First-principles data

SrBC2Cl (P1)
functional: r²SCAN
net magnetic moment μ: 0.0 μ_B/atom

orthorhombic GaEuBS$_{4}$ (Ama2)
functional: r²SCAN
remark: the magnetic order is undecided
net magnetic moment μ: 1.0 μ_B/atom

tetragonal neptunium manganese germanide (NpMn$_{2}$Ge$_{2}$) (I4/mmm)
functional: PBE
net magnetic moment μ: 0.0 μ_B/atom

KMnO2 (Pmc21)
functional: r²SCAN+U
net magnetic moment μ: 0.0 μ_B/atom

cinnabar (mercury sulfide) (P3$_{1}$21)
functional: r²SCAN+rVV10
net magnetic moment μ: 0.0 μ_B/atom

tetragonal strontium copper arsenide (SrCuAs$_{2}$) (P4/nmm)
functional: PBE
net magnetic moment μ: 0.0 μ_B/atom

cubic rhodium silicide (Rh$_{2}$Si) (Fm-3m)
functional: PBE
net magnetic moment μ: 0.0 μ_B/atom

orthorhombic potassium palladium arsenide (K$_{3}$PdAs) (Cmcm)
functional: PBE
net magnetic moment μ: 0.0 μ_B/atom

hexagonal hafnium beryllium silicide (HfBeSi) (P6$_{3}$/mmc)
functional: PBE
net magnetic moment μ: 0.0 μ_B/atom

Li7Fe9O16 (P-1)
functional: r²SCAN+U
net magnetic moment μ: 1.1 μ_B/atom

RbZn4P3 (P4/mmm)
functional: PBE
net magnetic moment μ: 0.0 μ_B/atom

monoclinic neodymium samarium lutetium oxide (NdSmLu$_{2}$O$_{6}$) (P2$_{1}$/m)
functional: PBE
remark: 4f moments left out
net magnetic moment μ: 0.0 μ_B/atom

MgCuAs (Pnma)
functional: r²SCAN
net magnetic moment μ: 0.0 μ_B/atom

monoclinic lithium nickel fluoride (LiNiF$_{4}$) (C2)
functional: r²SCAN+U
net magnetic moment μ: 0.0 μ_B/atom

orthorhombic sodium thallium chloride (Na$_{5}$Tl$_{2}$Cl$_{7}$) (Cmmm)
functional: r²SCAN
net magnetic moment μ: 0.0 μ_B/atom

trigonal lithium lutetium beryllium arsenide (LiLuBeAs$_{2}$) (P3m1)
functional: r²SCAN
net magnetic moment μ: 0.0 μ_B/atom